First-principles data

According to BEEF-vdW, a (110)-oriented surface of K2PuCl6 (potassium plutonium chloride) (space group C2/m) (film thickness 11.7 Å) (remark: doubtful: it includes the strain energy of another functional's geometry) has a surface energy of 0.12 J/m2.